DFT results

crystal; space group; case; functional; calculated band gap E_g [eV]
strontium calcium sulfide (SrCa5S6); C2/m, #12; (010) facet, 12.1 Å thick film; r2SCAN meta-GGA; 2.42